Simulation summary

r²SCAN run on NiAuBi3 [P21/m] finished: unit-cell parameter a = 7.759 angstrom, lattice parameter b = 4.069 angstrom, c-axis lattice parameter = 8.000 angstrom, ρ = 11.72 g/cm3, average distance from each atom to its closest neighbor = 2.740 angstrom, β (conventional cell) = 98.20 degrees